First-principles data

Task: estimate the r²SCAN+rVV10 result for BiRuY3 (P21/m).
Answer: Y-4d N(EF) per eV per Y atom 0.60, Ru-4d N(EF) per eV per Ru atom 0.45, Bi-6s N(EF) per eV per Bi atom 0.012 and Bi-6p N(EF) per eV per Bi atom 0.11

Q: What does r²SCAN+rVV10 give for C6H18Cl2N2O4 (P1)?
A: The hull distance is 107 meV per atom, the cohesive energy (E_coh) is 4.08 eV per atom and the density ρ is 1.49 g/cc.

Q: What does r2SCAN give for Zn4Au6Ag (I-42m)?
A: The bulk resistivity times mean free path along the axis where the product is largest is 16.4 ×10⁻¹⁶ Ω m².

Q: What does r2SCAN give for LaPdZn3 (P63/mmc)?
A: The La-5d N(EF) per eV per La atom is 1.06, the La-4f N(EF) per eV per La atom is 0.12, the Pd-4d N(EF) per eV per Pd atom is 0.26 and the Zn-3d N(EF) per eV per Zn atom is 0.009.